DFT results

- pristine TiN(100), reaction [C4H9S]* + ZnEt2 → Et* + [C4H9S]ZnEt (ZnEt2 = diethylzinc) at a full inhibitor layer of butanethiol (bound by BuSH → C4H9S* + ½ H2; 5.6 per nm²), 1.78 nm² cell, gas at 10 Pa: transition-state theory on optB88-vdW//r2SCAN+rVV10 (remark: not checked against measurements; from a constrained structure, not a true saddle; in the adsorbed product the ligand only bridges to the surface; its electronic state is in doubt; other bonds change too; the products lie above the transition state; the reference layer relaxed to a lower form; the top may be a constrained point on the way into the layer; with estimated vibrations) log10 of the net rate per site in s⁻¹ at 150 °C, for this reaction in the absence of competing ones -21.7, log10 of the net rate per site in s⁻¹ at 250 °C, for this reaction in the absence of competing ones -16.7, log10 of the net rate per site in s⁻¹ at 350 °C, for this reaction in the absence of competing ones -13.2